{"formula": "the reaction N2H4* + O* → NH2NH* + OH* on Ru(10-15) precovered with 8.9 O per nm²", "case": "1.35 nm² cell", "xc": "rev-vdW-DF2", "remark": "this method missed its lab check on clean surfaces' barriers; the layer rearranges into a higher form than its reference, and a lower one may exist; the search may have missed a lower arrangement of the layer", "activation barrier from the separately adsorbed reactants [eV]": 0.46, "reverse activation barrier from the separately adsorbed products [eV]": 0.49, "energy of the transition state less that on the clean surface, both relative to the gas [eV]": 0.91}
{"formula": "reaction Rh(CH2CHCHCH2)(Cp)* + O* → Rh(CH2CHCCH2)(Cp)* + OH* on Rh(111) precovered with 10.2 O per nm²", "case": "periodic surface cell of 1.57 square nanometres", "xc": "RPBE//rev-vdW-DF2", "remark": "an adsorbate's ring lies on the surface, and has nearly left its metal; the barrier may be too high, as the path starts above the reactants' lowest state", "activation barrier from the separately adsorbed reactants [eV]": 0.53}